{"formula": "single Rh adatom at an Ru-substituted A-type step of Rh(111), with every second edge atom replaced by Ru", "xc": "PBEsol", "remark": "the added element's arrangement is assumed", "distance to the nearest Rh atom (at the step's foot) [Å]": 2.50, "Bader charge (at the step's foot) [e]": -0.04, "magnitude of its Hirshfeld spin moment (at the step's foot) [μB]": 0.00}